First-principles data

Calculations on a short-circuited TiN(111)/Hf₀.₅Zr₀.₅O₂(001)/TiN(111) capacitor with a polar Pca2_1 film and Ti-terminated electrodes (8 cation planes thick, ordered alloy, rock-salt TiN strained to fit the film, abrupt single-domain model, polarization counted from cubic fluorite, with La in place of all the outermost cations and 1/2 O removed for each outermost cation at its top interface, at the top electrode) with r²SCAN+rVV10 (remark: this method missed its lab check; sensitive to spin; includes any change in the interface's bonding) yield a ferroelectric modulation of the electron barrier height (polarisation away from minus towards the electrode) of 0.81 eV and an effective screening length of the electrodes of 0.078 Å.